PBEsol+U predicts that MgCuO2 (P-6m2) (+2% biaxial strain in the (0001) plane) has a volume per atom of 11.2 Å³ per atom.
MACE-MPA-0 (machine-learned potential) predicts that Li2SO (P63mc) has an enthalpy of formation of -1.22 eV/atom.
SevenNet-0 (machine-learned potential) gives MgZnGa4O8 (F-43m) a lowest Γ-point phonon frequency excluding acoustic modes (imaginary reported as negative) of 115.7 cm-1.
GFN1-xTB (tight binding) predicts that In3P2As (P3m1) has an elastic constant C44 of 17.96 GPa, a Voigt-Reuss-Hill Poisson ratio ν_VRH of 0.349, a Vickers hardness predicted by an empirical model of 3.169 GPa, a longitudinal sound velocity vl (polycrystalline) of 4.280 km/s, a transverse elastic wave velocity in the polycrystal of 2.063 km/s and a θD from the mean sound velocity of 230.1 K.
PBEsol gives FeMnO2 (C2/m) (remark: doubtful) an enthalpy of formation of -1.07 eV/atom.
PBE0 gives marcasite FeS2 (Pnnm) (+0.8% uniaxial strain along [001]) a calculated smallest valence-to-conduction band gap at the same k-point of 3.409 eV.
PBEsol gives CsCo2As2 (I4/mmm) a volume per atom of 20.8 Å³ per atom.
PET-OMat-S (machine-learned potential) predicts that Co2PtNiSi4 (Pm) (-1.5% biaxial strain in the (001) plane, other dimensions held) has a strain energy Es of 7.813 meV per atom and an average in-plane stress (tensile positive) of -6.806 GPa.
PET-OMat-S (machine-learned potential) gives Li2AuSn (F-43m) an enthalpy of formation of -0.55 eV/atom.
r2SCAN predicts that matlockite (PbFCl) (at 4 GPa) (remark: doubtful) has a directionally averaged hole effective mass (harmonic mean) of 0.894 m₀.
PBEsol predicts that InGa2NAs2 (P3m1) has a volume per atom of 20.4 Å³ per atom.
MACE-MPA-0 (machine-learned potential) predicts that FeMoSi2 (P2_1) (+1.5% shear strain between [010] and [100]) has a strain energy Es of 0.786 meV per atom and a stress in shear of 1.290 GPa.